Calculated properties

DFT-LDA predicts that Br4CsF4Rb3 (space group Amm2) (remark: doubtful: it includes the strain energy of another functional's geometry) has a formation energy from the elements of -2.04 eV/atom.